First-principles data

Compound & Symmetry & Case & Theory & Remark & Result \\
\hline
amorphous InGaZnO$_4$ quenched at 270 K/ps & - & O atom (bonded to 2 Ga and 1 Zn; 3.25 Å from the defect) at an O vacancy holding one H (charge -1; as H on metal; the missing O was bonded to 1 In, 1 Ga and 1 Zn; nearest metals Zn at 1.5 Å, Ga at 2.0 Å, In at 2.8 Å, In at 3.2 Å and Ga at 3.3 Å) & r²SCAN & such values missed their lab check; a learned potential made the glass; it may ionize in a larger cell; metals trap two of the electrons, and in HSE06 such forms are almost never as stable as charge +1 & ¹⁷O quadrupolar coupling constant C_Q 5.41 MHz; asymmetry η$_Q$ of the quadrupole coupling tensor 0.78 \\
GaEt3 adsorbed on hydroxylated bixbyite Y2O3(111), with 3.1 bridging OH per nm² & - & coverage 0.52 per nm², intact & ωB97M-V//r2SCAN+rVV10 & not checked against measurements & energy of adsorption, negative when adsorption is favorable -2.12 eV \\
amorphous Al$_2$O$_3$ with 7.2 OH/nm² & - & reaction FC6H4NH2* → FC6H4NH2 at a full inhibitor layer of FC6H4NH2 (bound by FC6H4NH2 + OH* → C6H5NF* + H2O; 3.6 per nm²), 1.11 nm² cell & transition-state theory on r2SCAN+rVV10 & this method missed its lab check on layers' densities and losses; no saddle was found; one patch of a glass that a learned potential made; the loss may only thin the layer; the slab has a lower form; with estimated vibrations & base-10 logarithm of the per-site net rate in s⁻¹ at 150 °C, assuming no competing reactions 2.4; base-10 logarithm of the per-site net rate in s⁻¹ at 250 °C, assuming no competing reactions 5.6; base-10 logarithm of the per-site net rate in s⁻¹ at 350 °C, assuming no competing reactions 7.7; base-10 logarithm of the per-site net rate in s⁻¹ at 450 °C, assuming no competing reactions 9.2 \\
reaction SnClBr$_3$(g) + e⁻ → SnClBr$_2$⁻(g) + Br(g) & - & - & B2GP-PLYP-D3(BJ)//ωB97X-D3(BJ) & not checked against measurements & 0 K thermochemical threshold energy -1.12 eV \\
amorphous Si$_3$N$_4$ surface with 4.3 NH$_2$ nm⁻² and 4.3 NH nm⁻² & - & reaction N-H* + MoO2(acac)2 → N-MoO2(acac)* + Hacac (MoO2(acac)2 = bis(acetylacetonato)dioxomolybdenum) at a full inhibitor layer of acetic acid (bound by AcOH + NH2* → C2H3O2* + NH3; 4.3 per nm²), less one molecule per cell,, 1.16 nm² cell, gas at 10 Pa & transition-state theory on r2SCAN+rVV10 & not checked against measurements; its edge-sharing tetrahedra may be unusually reactive; one patch of a glass that a learned potential made; the slab has a lower form; with estimated vibrations & log k$_b$ (base 10, backward reaction, s⁻¹) at 250 °C 3.1; log10 of the reaction probability at 250 °C -11.2 \\
CH3C(O)NCH adsorbed on Rh(111) & - & - & RPBE//rev-vdW-DF2 & the same calculation in rev-vdW-DF2 missed its lab check; some starts fell apart, so it may be short-lived & E$_f$ (vs. CH$_4$(g), NH$_3$(g), H$_2$O(g), H$_2$(g)) 4.79 eV \\
reaction SiFBrI$_2$(g) + e⁻ → SiBrI$_2$⁻(g) + F(g) & - & - & PBE0-D3(BJ)//ωB97X-D3(BJ) & not checked against measurements & 0 K thermochemical threshold energy 2.87 eV \\
bare (100)-oriented copper surface & - & ordered monolayer of the thiol C2H6S (R-SH → RS* + ½ H2, R = ethyl), 4.51 molecules per nm², 2 per cell & optB88-vdW on rev-vdW-DF2 geometries & this kind of calculation missed its lab check; without the metal adatoms that real thiolates bind; such changes were mostly too negative; noisy by about 0.05 eV & work function shift relative to the uncoated surface -1.29 eV \\
a-InGaZnO (In:Ga:Zn = 3:1:2) & - & O atom (bonded to 2 In and 2 Zn; 3.08 Å from the defect) at an O vacancy (charge 0; the missing O was bonded to 1 In, 1 Ga and 2 Zn; nearest metals Ga at 1.8 Å, Zn at 1.9 Å, Zn at 2.4 Å, In at 2.5 Å and In at 3.4 Å) & HSE06 on r2SCAN geometries & such values missed their lab check; a learned potential made the glass & ¹⁷O quadrupolar coupling constant C_Q 2.27 MHz \\
amorphous HfO$_2$ with 6.7 OH/nm² & - & reaction [C6H5N]H* + Hf(NMe2)4 → [C6H5N]Hf(NMe2)3* + HNMe2 (Hf(NMe2)4 = tetrakis(dimethylamido)hafnium) at a full inhibitor layer of aniline (bound by aniline + OH* → C6H6N* + H2O; 4.2 per nm²), 1.19 nm² cell & ωB97M-V//r2SCAN+rVV10 & not checked against measurements; a higher saddle may lie on the way; an unconfirmed saddle; one patch of a glass that a learned potential made & E$_{TS}$ − E(separated reactants) 0.94 eV; E$_a$ from the adsorbed state 1.77 eV \\
zinc-blende AlP & F$\bar{4}$3m & zinc replacing aluminum ($\mathrm{Zn_{Al}}$), charge -1, no free-carrier scattering, 1e20 defects/cm³ & PBEsol (partly with r2SCAN force constants) + T-matrix and Boltzmann transport & the same calculation in r2SCAN missed its lab check on dopants that give free carriers & mode-averaged phonon scattering rate at 1 THz due solely to defect-induced mass disorder 0.095 ns⁻¹; mode-averaged phonon scattering rate at 1.5 THz due solely to defect-induced mass disorder 0.64 ns⁻¹; mode-averaged phonon scattering rate at 2 THz due solely to defect-induced mass disorder 3.2 ns⁻¹; mode-averaged phonon scattering rate at 3 THz due solely to defect-induced mass disorder 63 ns⁻¹; mode-averaged phonon scattering rate at 4 THz due solely to defect-induced mass disorder 41 ns⁻¹; mode-averaged phonon scattering rate at 6 THz due solely to defect-induced mass disorder 25 ns⁻¹ \\
amorphous GaZnO_x (Ga/Zn = 5/1) & - & O atom (bonded to 3 Ga at 1.83 to 2.00 Å), defect-free, quenched sample 1 & r²SCAN & such values missed their lab check; a learned potential made the glass & ¹⁷O quadrupolar coupling constant C_Q 3.72 MHz; asymmetry η$_Q$ of the quadrupole coupling tensor 0.73 \\